{"formula": "monoclinic S8 Sn3 Zr1", "sg": "Cm, monoclinic", "xc": "rev-vdW-DF2", "enthalpy of mixing ΔH_mix from the P63mc end members SnS2 and ZrS2 [meV/atom]": 34.19}